Calculated properties

With PBEsol ΔSCF on r²SCAN geometries, we obtain for Ca on La's site next to a vacancy of O in rhombohedral LaAlO3 (R-3c) (charge +1, atom: Ca with 11 O at 2.44 to 2.87 Å and 2 Al at 3.12 to 3.13 Å, part of the defect) (remark: such values missed their lab check, which had only other elements) a Ca 2p XPS chemical shift vs. Ca on the La site (q = -1) of 0.21 eV. Calculations on Ca on Al's site next to Sc on Al's site in wurtzite AlN (P63mc) (charge -1, atom: Ca with 4 N at 2.20 to 2.24 Å, part of the defect) with r²SCAN ΔSCF (remark: such values missed their lab check, which had only other elements) yield a Ca 2p XPS chemical shift vs. Ca on the Al site (q = -1) of 0.02 eV, an initial-state contribution to the Ca 2p core-level shift relative to substitutional Ca on the Al site in charge state -1 of 0.05 eV and a final-state relaxation contribution to the Ca 2p BE shift (reference: Ca on the Al sublattice at charge -1) of -0.03 eV. With r²SCAN ΔSCF, we obtain for hafnium-site calcium paired with hafnium-site niobium (CaHf–NbHf) in monoclinic hafnium(IV) oxide (charge -1, atom: Ca with 7 O at 2.20 to 2.39 Å, part of the defect) (remark: such values missed their lab check, which had only other elements) a Ca 2p XPS chemical shift vs. Ca on the Hf site (q = -2) of 0.37 eV, an initial-state contribution to the Ca 2p core-level shift relative to substitutional Ca on the Hf site in charge state -2 of 0.38 eV and a final-state relaxation contribution to the Ca 2p BE shift (reference: Ca on the Hf sublattice at charge -2) of -0.01 eV. Calculations on gallium-site calcium paired with gallium-site silicon (CaGa–SiGa) in β-gallium sesquioxide (charge 0, on the Ga site with 6 O at 1.94 to 2.07 Å and the Ga site with 4 O at 1.84 to 1.87 Å, atom: Ca with 6 O at 2.20 to 2.30 Å, part of the defect) with HSE06 ΔSCF on r²SCAN geometries (remark: such values missed their lab check, which had only other elements) yield a Ca 2p XPS chemical shift vs. Ca on the Ga site (q = -1) of 0.58 eV.